Simulation summary

Q: What does the study of a defect (r2SCAN, against HSE06's band edges) give for H at an interstitial site in copper zinc aluminum telluride (CuZn2AlTe4) (I-42m)?
A: The defect's formation energy in mid-gap, under the growth that favours it is 1.79 eV.